{"formula": "clean Au(111)", "case": "ordered monolayer of the carboxylic acid C12H24O2 (R-COOH → RCOO* + ½ H2, R = undecyl), 4.58 molecules per nm², 1 per cell", "xc": "optB88-vdW on rev-vdW-DF2 geometries", "remark": "this kind of calculation missed its lab check; such changes were mostly too negative; noisy by about 0.05 eV; without the herringbone reconstruction", "ΔΦ [eV]": -0.76}